DFT results

Compound & Symmetry & System & Functional & Surface energy [J m-2] \\
\hline
GaAl & Cmmm, No. 65 & (1 0 0) facet, 14.2 Å film & PET-MAD-S 1.6 (machine-learned potential) & 0.71 \\